DFT results

Calculations on LiBeGaAs$_{2}$ [P$\bar{4}$m2] with DFT (r2SCAN) yield a mass density of 4.42 g/cc, an energy relative to the most stable decomposition products of 102 meV per atom and a cohesive energy (E$_{coh}$) of 3.22 eV/atom. With DFT (r2SCAN), we obtain for ZnBeAlPN$_{4}$ [I$\bar{4}$] a mass density of 4.19 g/cc, an energy relative to the most stable decomposition products of 16 meV per atom and a cohesive energy (E$_{coh}$) of 4.98 eV/atom. Calculations on Ca$_{14}$Ti$_{13}$H$_{4}$O$_{38}$ [Pm] with r2SCAN+U yield a mass density of 3.79 g/cc and an energy relative to the most stable decomposition products of 28 meV per atom. Calculations on AsSeBr [P2$_{1}$/c] with r2SCAN+rVV10 yield a mass density of 4.41 g/cc, an energy relative to the most stable decomposition products of 34 meV per atom and a cohesive energy (E$_{coh}$) of 2.68 eV/atom. With DFT (r2SCAN), we obtain for Mg$_{5}$Hf$_{3}$N$_{2}$ [P$\bar{3}$m1] a mass density of 6.29 g/cc, a cohesive energy (E$_{coh}$) of 4.47 eV/atom and a total DOS at the Fermi energy of 0.436 per eV per atom. Calculations on Y$_{2}$Zn$_{3}$N$_{4}$ [P2$_{1}$/m] with DFT (r2SCAN) yield a mass density of 6.11 g/cc, an energy relative to the most stable decomposition products of 37 meV per atom and a cohesive energy (E$_{coh}$) of 4.42 eV/atom. Calculations on CuAuAl$_{2}$O$_{4}$ [P$\bar{6}$m2] with DFT (r2SCAN) yield a mass density of 7.46 g/cc, an energy relative to the most stable decomposition products of 77 meV per atom and a cohesive energy (E$_{coh}$) of 5.42 eV/atom. With DFT (r2SCAN), we obtain for ThPaCN [P4/mmm] a mass density of 11.92 g/cc, an energy relative to the most stable decomposition products of 33 meV per atom and a cohesive energy (E$_{coh}$) of 7.28 eV/atom. Calculations on Tl$_{2}$Mg$_{4}$Cd$_{2}$Te$_{7}$ [I$\bar{4}$m2] with DFT (r2SCAN) yield a mass density of 5.23 g/cc and a cohesive energy (E$_{coh}$) of 2.70 eV/atom. With DFT (r2SCAN), we obtain for Pb$_{3}$SnO$_{8}$ [Immm] a mass density of 8.86 g/cc, an energy relative to the most stable decomposition products of 11 meV per atom and a cohesive energy (E$_{coh}$) of 4.05 eV/atom. Calculations on Sr3As8Te3 [P21/m] with r2SCAN+rVV10 yield a mass density of 5.03 g/cc, an energy relative to the most stable decomposition products of 34 meV per atom and a cohesive energy (E$_{coh}$) of 3.54 eV/atom. With DFT (r2SCAN), we obtain for LaCoAl [C2/m] a mass density of 6.18 g/cc, an energy relative to the most stable decomposition products of 52 meV per atom and a cohesive energy (E$_{coh}$) of 4.40 eV/atom.